Cd2MgS2Te [Imm2] by PET-OMAD-S (machine-learned potential) => cell volume per atom 27.1 Å3/atom
monoclinic AlGa$_3$Se$_2$S$_2$ [Pm] by HSE06+D3 => cell volume per atom 23.7 Å3/atom